Calculated properties

Crystal & Space group & Method & a [Å] & measured \\
\hline
Nd2Zr2O7 & Fd-3m & RPBE & 10.847 & a = 10.661 Å (pyrochlore) \\